Calculated properties

[r²SCAN+U] K2MnVCl6 in P2_1/c: mean Bader basin volume (K) = 20.9 Å³, mean Bader basin volume (Mn) = 11.3 Å³, mean Bader basin volume (V) = 11.7 Å³, mean Bader basin volume (Cl) = 29.9 Å³
[r²SCAN+rVV10] C9H9NO2 in P-1: energy above hull = 183 meV/atom, cohesive energy = 5.03 eV/atom, density = 1.48 g/cm³
[r²SCAN+rVV10] Ba4GeSiS8 in Pmc21: elastic constant (C44) = 14.0 GPa, elastic constant (C55) = 23.8 GPa, elastic constant (C66) = 8.8 GPa
[r²SCAN+rVV10] NaLiBr2 in I-42d: mean electron effective mass = 0.41 m_e